DFT results

Task: estimate the r²SCAN result for ordered GaAs0.875P0.125 (space group F-43m).
Answer: mean static relative permittivity εs 13.2, mean polar optical phonon energy 37 meV and mean phonon frequency 24 meV

Q: What does r²SCAN give for O5Si2Sr (space group Cmce)?
A: The mean CLTE (100 K) is 5.1 10⁻⁶/K, the mean CLTE (200 K) is 8.1 10⁻⁶/K, the mean CLTE (300 K) is 9.6 10⁻⁶/K, the mean CLTE (400 K) is 10.5 10⁻⁶/K, the mean CLTE (500 K) is 11.0 10⁻⁶/K and the mean CLTE (700 K) is 11.5 10⁻⁶/K.